Computed values

With PBEsol on HSE06 geometries, we obtain for Oᵢ in monoclinic zirconia (space group P2₁/c, No. 14) (charge -1, spin 1/2, about C1 symmetry, nucleus: Zr with 8 O at 2.07 to 2.36 Å, 2.21 Å from the atom with the most spin) (remark: this charge is never the stable one; the isotropic part lacks core polarization) a ⁹¹Zr anisotropic hyperfine coupling constant b (A∥ = a + 2b) of 0.32 MHz.

With r²SCAN, we obtain for an H atom (of a hydroxyl; nearest O at 0.971 and 2.13 Å; its O has Ga at 1.89 Å (which has 4 O), Zn at 2.01 Å (5 O)) at interstitial H (charge +1; as a hydroxyl; nearest metals Zn at 2.2 Å, Ga at 2.4 Å, In at 2.7 Å, Ga at 2.8 Å and In at 2.9 Å) in amorphous InGaZnO4 (remark: such values missed their lab check, which had only other elements; a learned potential made the glass) a ²H quadrupole coupling C_Q (eQV_zz/h) of 0.282 MHz and a quadrupolar asymmetry parameter ηQ of 0.04.

Calculations on the recoil ejection of Cl from the surface of pristine Si(100) in the p(2×2) buckled-dimer reconstruction after an uptake of 5.1 HCl nm⁻² (single recoil event of 5.14 eV, outermost Cl knocked outward at 0° to the surface normal, 1 Cl-Si bond to the substrate, 1.18 nm² supercell at 0 K) with r²SCAN molecular dynamics yield a normal kinetic energy of the Cl atom at 10.11 fs of 4.15 eV, a normal kinetic energy of the Cl atom at 22.4 fs of 2.76 eV, a normal kinetic energy of the Cl atom at 35.6 fs of 1.77 eV, a normal kinetic energy of the Cl atom at 55.4 fs of 0.98 eV and a normal kinetic energy of the Cl atom at 79.6 fs of 0.61 eV.

Calculations on the reaction Si-C + HBr → Si-Br + H-C of one molecule with one Si-C bond in amorphous SiCN:H dielectric whose H atomic fraction is 39% (represented by Si₃₆N₂₂C₂₈H₅₄) (attack on Si bonded to 1 N and 3 C, cleaving one typical 1.87 Å bond to C that carries 2 H and 2 Si, at 105°, 113° and 117° to that bond) with r²SCAN on r²SCAN+rVV10 geometries (remark: the same calculation in r2SCAN+rVV10 missed its lab check on reaction energies; the glass is a bond-switching model) yield an overall reaction energy from the free gas molecule and guest-free glass to the product (negative if downhill) of 0.68 eV.

With r²SCAN with a full core hole, we obtain for an O atom (of a hydroxyl; neighbours Zn at 2.03 Å (which has 5 O), Zn at 2.10 Å (4 O), In at 2.23 Å (5 O); H at 0.976 Å; 0.98 Å from the defect) at interstitial H (charge +1; as a hydroxyl; nearest metals Zn at 2.5 Å, Zn at 2.6 Å, In at 2.8 Å, Zn at 2.9 Å and Zn at 3.0 Å) in In-Ga-Zn oxide (amorphous, 2:1:2 metal atomic ratio) (1 eV smearing, energy calibration from the experimental ZnO peak position) (remark: such values missed their lab check; a learned potential made the glass) a leading-edge position of the O K-edge XAS at σ_abs = 0.25 Mb of 533.87 eV, a centre of gravity of the oxygen K-edge X-ray absorption spectrum over 528–548 eV of 539.08 eV, a X-ray absorption peak energy Ep (O K edge, 1st of 3 peaks) of 537.0 eV, an E_peak (O K-edge XAS, 2nd of 3 peaks) of 538.9 eV and an O K-edge absorption peak energy (3rd of 3 peaks) of 544.5 eV.

Calculations on an O vacancy near the o-Hf₀.₅Zr₀.₅O₂(100)/a-SiO₂ interface (in orthorhombic Hf₀.₅Zr₀.₅O₂, 4.5 Å from interface 1, at a mixed 2Hf/1Zr coordinated site) with r²SCAN (remark: one site in one model; shallow levels aren't counted) yield a lowest-energy charge state with the Fermi level at the valence-band maximum of orthorhombic Hf₀.₅Zr₀.₅O₂ of 2 e and a thermodynamically stable charge state at EF = E_CBM of orthorhombic Hf₀.₅Zr₀.₅O₂ of 0.00 e.

Calculations on glide on (001) with slip vector 1/2[110] in GaN (gallium nitride) (space group F-43m, No. 216) (d = 1.12 Å between the atomic planes on either side of the cut) with r²SCAN (remark: not checked against measurements) yield an unstable stacking energy, atoms relaxed only perpendicular to the fault plane of 5055 mJ/m², a fraction of the full slip at which the generalized stacking fault energy peaks, relaxed only along the normal of 0.5 and a peak restoring shear stress from the GSFE curve, normal-only relaxation of 51.62 GPa.

With r²SCAN+rVV10//rev-vdW-DF2, we obtain for the surface reaction Si₂H₆_ads + Br_ads → SiH₃SiH₂_ads + HBr_ads on Si-terminated tetragonal WSi₂(112) (remark: not checked against measurements) a surface reaction energy ΔE, each adsorbate in its own cell of 0.66 eV.

Calculations on the reaction CH3C(CH)CHC(C)CH2* + O* → CH3C(C)CHC(C)CH2* + OH* on Ru(10-15) with harmonic transition-state theory on rev-vdW-DF2 (remark: this method missed its lab check on barriers; a much lower path may exist) yield a log10 k_fwd (s⁻¹ per site, unit coverages) at 200 °C of -5.6, a log10 k_fwd (s⁻¹ per site, unit coverages) at 300 °C of -2.3, a log10 k_fwd (s⁻¹ per site, unit coverages) at 400 °C of 0.0 and a log10 of the site-normalized backward rate constant in s⁻¹ at unit coverages, 300 °C of -7.9.

Calculations on an O atom (neighbours In at 2.16 Å (which has 5 O), In at 2.16 Å (5 O), In at 2.23 Å (5 O), In at 2.28 Å (5 O); 2.29 Å from the defect) at an O vacancy (charge +2; the missing O was bonded to 4 In; nearest metals In at 2.2 Å, In at 2.4 Å, In at 2.4 Å, In at 2.7 Å and In at 4.0 Å) in a-In₂O₃ with r²SCAN (remark: not checked against measurements; a learned potential made the glass; without the cell's charged background, about 0.2 eV higher per unit of positive charge; with the core hole its sign may differ) yield a ΔEB(O 1s, initial state) with respect to the pristine-film O average of 0.72 eV and an O 1s BE shift (initial state only, same atom, defective minus pristine) of 0.54 eV.

Calculations on Co_Al in zincblende aluminum arsenide (net spin moment: 2 μB for charge 0, 3 μB for charge -1) with r²SCAN (remark: such energies were too low in their lab check) yield a photon energy of vertical emission on electron capture at charge 0, if radiative of 1.40 eV, a vertical photoionisation energy for electron release from charge state -1 of 1.59 eV, a vertical emission energy for radiative capture of a hole by the defect in charge state -1 of 0.22 eV and a vertical hole photoionization energy of the defect in charge state 0 of 0.40 eV.

With ωB97M-V//ωB97X-D3(BJ), we obtain for the dissociative attachment process e + CBr₂I₂ → I⁻ + CBr₂I in the gas phase (remark: not checked against measurements) a thermodynamic threshold (T = 0 K) of -1.34 eV.

Calculations on the coincidence interface of Ir(111) with Al-terminated α-Al2O3(0001) (matched at 3:1 surface cells, rotated by 30°, Al2O3 strained by -1.1% and -1.1%) with r²SCAN (remark: not checked against measurements; an idealized interface) yield a work of separation for cohesive failure in the Ir, leaving its interfacial layer bonded to the other side of 5.02 J m-2.

Calculations on WCl₅ adsorbed at the bare (-111) face of monoclinic HfO₂ (undissociated, 0.76 molecules/nm²) with ωB97M-V//r²SCAN+rVV10 (remark: not checked against measurements) yield an adsorption energy, negative when adsorption is favourable of -3.99 eV.

With ωB97M-V/SMD//B3LYP-D4 with no outer waters, we obtain for the neutral complex [RuO(HO₂)₂(O₂)(H₂O)] in water (trigonal bipyramidal, triplet, ligand bound by 3 O, protonated at O ×2; ligand, in any protonation state: peroxide) (remark: a ligand is largely a radical, so the oxidation state is only formal) an unpaired spin population on the Ru atom of 0.51.

Calculations on antipolar orthorhombic (Pbca) ZrO2 with Nd on 12.5% of the cation sites and compensating vacancies on 3.12% of the O sites (stress-free, one quasi-random Zr28Nd4O62 cell) with r²SCAN+rVV10 yield an average QTAIM atomic charge of Nd of 2.21 e, an average QTAIM atomic charge of Zr of 2.68 e and an average QTAIM atomic charge of O of -1.35 e.

Calculations on the loss of one H atom from adsorbed CH₂N to the Mo(321) surface, leaving HCN* and H* with r²SCAN+rVV10//rev-vdW-DF2 (remark: the same calculation in rev-vdW-DF2 missed its lab check) yield an activation energy from the adsorbed reactant of 0.70 eV.

With transition-state theory on ωB97M-V//r²SCAN+rVV10, we obtain for HfCl4 adsorbed on a full inhibitor layer of 2,2,6,6-tetramethyl-3,5-heptanedione (enol) (bound by Hthd + OH* → C11H19O2* + H2O; 1.4 per nm²) on amorphous SiO2 with 4.1 OH per nm² (1.45 nm² cell, gas at 10 Pa) (remark: not checked against measurements; one patch of a glass that a learned potential made; the reference layer relaxed to a lower form; the slab has a lower form; with estimated vibrations) a log10 of the equilibrium fractional coverage of the molecular (non-dissociated) precursor state at 250 °C, ignoring its reactions of -3.3.

With B2GP-PLYP-D3(BJ)//ωB97X-D3(BJ), we obtain for the gas-phase electron-impact dissociative ionization e + TiOF → TiF⁺ + O + 2e (remark: not checked against measurements) a thermodynamic threshold (T = 0 K) of 13.84 eV.

Calculations on tricarbonyl(trimethylenemethane)ruthenium adsorbed on a full inhibitor layer of butylphosphonic acid (bound by BuPO3H2 → PC4H10O3* + ½ H2; 5.6 per nm²) on clean TiN (100) facet (supercell area of 1.78 nm²) with r²SCAN+rVV10 (remark: not checked against measurements; its electronic state is in doubt) yield a molecular E_ads, negative for exothermic adsorption of -0.36 eV.

Calculations on the gas-phase reaction Ti(NEt2)4 + H2O → Ti(NEt2)3(OH) + HNEt2 with transition-state theory on r²SCAN-D4//PBE0-D3(BJ) (remark: not checked against measurements; the barrier from the reactants' complex may be much higher) yield a lg(k′/s⁻¹) at 200 °C and 100 Pa coreactant partial pressure, pseudo-first-order of 1.0, a lg(k′/s⁻¹) at 300 °C and 100 Pa coreactant partial pressure, pseudo-first-order of 1.1 and a lg(k′/s⁻¹) at 400 °C and 100 Pa coreactant partial pressure, pseudo-first-order of 1.1.

With B2GP-PLYP-D3(BJ)//ωB97X-D3(BJ), we obtain for the gas-phase dissociative ionization e⁻ + 2-C4F8 → CF3CFCF⁺ (rearranged) + CF3 + 2 e⁻ (parent molecule: (E)-octafluoro-2-butene) (remark: this method's mean absolute error is over its lab check's limit) a thermodynamic threshold (T = 0 K) of 11.72 eV.

Calculations on one Ne atom on free-standing monolayer 1H-MoS2 with one Mo vacancy (in the physisorbed state) with r²SCAN+rVV10 yield a computed E_gap(Γ) for a sheet supercell of 80 atoms of 0.50 eV.

Calculations on Pt3Ga7 (space group Im-3m) (r2SCAN structure) with LAK yield a resistivity–mean free path product, constant-λ approximation of 17.9 ×10⁻¹⁶ Ω m².